When (1-ethyl-1,4-cyclohexadiene)(ethylbenzene)ruthenium adsorbed on a full inhibitor layer of butylphosphonic acid (bound by BuPO3H2 + OH* → PC4H10O3* + H2O; 3.4 per nm²) on a-SiO2 (4.1 OH/nm²) (1.45 nm² cell, gas at 10 Pa) is calculated with transition-state theory on r2SCAN+rVV10 (remark: not checked against measurements; one patch of a glass that a learned potential made; the slab has a lower form; with estimated vibrations), the log10(θ) at adsorption-desorption equilibrium for the intact molecule, 250 °C, reactions ignored is -8.0.
We ran transition-state theory on rev-vdW-DF2//r2SCAN+rVV10 on dichlorobis(cyclopentadienyl)hafnium adsorbed on bare Ru(0001) (1.01 nm² cell, gas at 10 Pa) (remark: this method missed its lab check on desorption) and found that its log10(θ) at adsorption-desorption equilibrium for the intact molecule, 250 °C, reactions ignored is 0.0.
When (diethylamino)trimethylsilane adsorbed on amorphous Si3N4 with 4.3 NH2 and 4.3 NH per nm² (1.16 nm² cell, gas at 10 Pa) is calculated with transition-state theory on ωB97M-V//r2SCAN+rVV10 (remark: not checked against measurements; one patch of a glass that a learned potential made; the slab has a lower form), the log10(θ) at adsorption-desorption equilibrium for the intact molecule, 250 °C, reactions ignored is -6.1.